Simulation summary

With transition-state theory on optB88-vdW//r²SCAN+rVV10 (no better than guessing on published processes), we obtain for the initial uptake of GaCl3 after the inhibitor aniline (100 Pa; a full layer wherever it stays) on bare Mo(110) as against amorphous SiO2 with 4.1 × 10¹⁴ OH/cm² (precursor at 10 Pa) (remark: r2SCAN+rVV10 missed its lab check on sticking probabilities; first steps on ideal surfaces, not a film's selectivity; one patch of a glass that a learned potential made; the limits are for a further step that takes 1 s or no time; the slab has a lower form; this approach missed its lab check on selectivity; uptake on Mo(110) is rough) a lower limit of log10 of the uptake-rate ratio Mo(110)/SiO2 at 150 °C of -3.3, a lower limit of log10 of the uptake-rate ratio Mo(110)/SiO2 at 250 °C of -5.5, a lower limit of log10 of the uptake-rate ratio Mo(110)/SiO2 at 350 °C of -6.7, an upper bound on log10 of the uptake-rate ratio, Mo(110) to SiO2, at 150 °C of 0.2, an upper bound on log10 of the uptake-rate ratio, Mo(110) to SiO2, at 250 °C of 0.6 and an upper bound on log10 of the uptake-rate ratio, Mo(110) to SiO2, at 350 °C of 1.2.